First-principles data

[LDA] ordered Zr1.5Ti1.5Te2 (space group Amm2), uniaxial strain ∥ [100]: +2%: cell volume per atom = 22.9 Å^3/atom